Fe6GaAs (space group P-6m2, No. 187), spins alternating (0001) planes | PBEsol (remark: doubtful: it includes the strain energy of another functional's geometry) | energy relative to the ferromagnetically initialized state 107.5 meV per Fe atom
SnFeGe (space group Ima2, No. 46), spins alternating (100) planes | PBE (remark: doubtful: it includes the strain energy of another functional's geometry) | energy relative to the ferromagnetically initialized state 197.9 meV per Fe atom
BiFeO3 (space group R3c), spins alternating (0001) planes | PBE (remark: doubtful: it includes the strain energy of another functional's geometry) | energy relative to the ferromagnetically initialized state -391.7 meV per Fe atom
alpha-Fe2O3, no spin | LDA (remark: doubtful: it includes the strain energy of another functional's geometry) | energy relative to the ferromagnetically initialized state -658.0 meV per Fe atom
SrFe2P4O14 (space group P-1, No. 2), no spin | PBE (remark: doubtful: it includes the strain energy of another functional's geometry) | energy relative to the ferromagnetically initialized state 1452 meV per Fe atom
Fe6GaSb (space group P-6m2, No. 187), spins alternating (0001) planes | PBEsol (remark: doubtful: it includes the strain energy of another functional's geometry) | energy relative to the ferromagnetically initialized state 129.4 meV per Fe atom
Pb2FeNbO6 (space group Pmm2, No. 25), no spin | LDA+U | energy relative to the ferromagnetically initialized state 2022 meV per Fe atom
ScTa3Fe8 (space group P3m1, No. 156), no spin | r2SCAN (remark: doubtful: it includes the strain energy of another functional's geometry) | energy relative to the ferromagnetically initialized state 434.1 meV per Fe atom
Fe3AlH (space group Pm-3m), spins alternating (111) planes | PBE (remark: doubtful: it includes the strain energy of another functional's geometry) | energy relative to the ferromagnetically initialized state 128.9 meV per Fe atom
InFeO3 (space group R3c, No. 161), spins alternating (0001) planes | PBE+U (remark: doubtful: it includes the strain energy of another functional's geometry) | energy relative to the ferromagnetically initialized state -1255 meV per Fe atom
barringerite (Fe2P), no spin | vdW-DF-C09 (remark: doubtful: it includes the strain energy of another functional's geometry) | energy relative to the ferromagnetically initialized state 77.41 meV per Fe atom
Na2FeO4 (space group Cmcm, No. 63), no spin | LDA+U (remark: doubtful: it includes the strain energy of another functional's geometry) | energy relative to the ferromagnetically initialized state 701.2 meV per Fe atom
BiPFe2O6 (space group R3m, No. 160), no spin | LDA (remark: doubtful: it includes the strain energy of another functional's geometry) | energy relative to the ferromagnetically initialized state 112.5 meV per Fe atom
LiHFePO5 (space group P-1), no spin | PBE (remark: doubtful) | energy relative to the ferromagnetically initialized state 662.9 meV per Fe atom
BaPbFeBiO6 (space group F-43m, No. 216), no spin | LDA (remark: doubtful: it includes the strain energy of another functional's geometry) | energy relative to the ferromagnetically initialized state 1152 meV per Fe atom
D03 Fe3Ga, no spin | TPSS (remark: doubtful: it includes the strain energy of another functional's geometry) | energy relative to the ferromagnetically initialized state 382.7 meV per Fe atom
LuFe2O4 (space group R-3m, No. 166), no spin | PBE (remark: doubtful: it includes the strain energy of another functional's geometry) | energy relative to the ferromagnetically initialized state 1197 meV per Fe atom
β-FeB, no spin | r2SCAN (remark: doubtful: it includes the strain energy of another functional's geometry) | energy relative to the ferromagnetically initialized state 336.9 meV per Fe atom
ScFeGe (space group P-62m), spins alternating (0001) planes | LDA (remark: doubtful: it includes the strain energy of another functional's geometry) | energy relative to the ferromagnetically initialized state 2.11 meV per Fe atom
Fe2InO4 (space group R-3m, No. 166), no spin | PBEsol (remark: doubtful) | energy relative to the ferromagnetically initialized state 502.5 meV per Fe atom
FeNbAs2Cl2 (space group P-6m2, No. 187), spins alternating (10-10) planes | r2SCAN (remark: doubtful: it includes the strain energy of another functional's geometry) | energy relative to the ferromagnetically initialized state -200.1 meV per Fe atom
FeYAsS (space group P4/nmm, No. 129), spins alternating (110) planes | SCAN (remark: doubtful: it includes the strain energy of another functional's geometry) | energy relative to the ferromagnetically initialized state -165.9 meV per Fe atom
NaFeF3 (space group Cmcm, No. 63), spins alternating (001) planes | r2SCAN (remark: doubtful: it includes the strain energy of another functional's geometry) | energy relative to the ferromagnetically initialized state -17.74 meV per Fe atom
HfFe2 (space group Fd-3m, No. 227), no spin | r2SCAN (remark: doubtful: it includes the strain energy of another functional's geometry) | energy relative to the ferromagnetically initialized state 556.1 meV per Fe atom
NaFeO2 (space group R-3m), no spin | rev-vdW-DF2 (remark: doubtful: it includes the strain energy of another functional's geometry) | energy relative to the ferromagnetically initialized state 185.3 meV per Fe atom
L10 PdFe, spins alternating (100) planes | PBE (remark: doubtful: it includes the strain energy of another functional's geometry) | energy relative to the ferromagnetically initialized state 98.77 meV per Fe atom
cubic BaFeO3, no spin | r2SCAN | energy relative to the ferromagnetically initialized state 1841 meV per Fe atom